Ba₂PdCu₃Sb₄ [P4̄m2] by r2SCAN meta-GGA -> wavelength (dip in reflectance) 610 nm, reflectance (dip in reflectance) 33 %
ScPdGa [P6₃/mmc] by r2SCAN meta-GGA -> wavelength (dip in reflectance) 470 nm, reflectance (dip in reflectance) 42 %
Ca₂Ni₃GaGe₄ [P4̄m2] by r2SCAN meta-GGA -> wavelength (dip in reflectance) 420 nm, reflectance (dip in reflectance) 38 %
Sc₅Cu₂Sb [I4/mcm] by r2SCAN meta-GGA -> wavelength (dip in reflectance) 440 nm, reflectance (dip in reflectance) 32 %
Sc₃Zr₂ [C2/c] by r2SCAN meta-GGA -> wavelength (dip in reflectance) 720 nm, reflectance (dip in reflectance) 53 %
SrYNi₂Ge₄ [Amm2] by r2SCAN meta-GGA -> wavelength (dip in reflectance) 460 nm, reflectance (dip in reflectance) 40 %
Pd₂AuSi₄ [R3̄m] by r2SCAN meta-GGA -> wavelength (dip in reflectance) 440 nm, reflectance (dip in reflectance) 49 %
CaZr₂S₄ [Cmcm] by r2SCAN meta-GGA -> wavelength (dip in reflectance) 440 nm, reflectance (dip in reflectance) 21 %
ZrAu [P4/nmm] by r2SCAN meta-GGA -> wavelength (dip in reflectance) 700 nm, reflectance (dip in reflectance) 48 %
LaMgAg₄Al₂ [R3̄m] by r2SCAN meta-GGA -> wavelength (dip in reflectance) 450 nm, reflectance (dip in reflectance) 46 %
AgAu₄ [Immm] by r2SCAN meta-GGA -> wavelength (dip in reflectance) 410 nm, reflectance (dip in reflectance) 38 %
Hf₆Ni₁₆Si₇ [Fm3̄m] by r2SCAN meta-GGA -> wavelength (dip in reflectance) 720 nm, reflectance (dip in reflectance) 46 %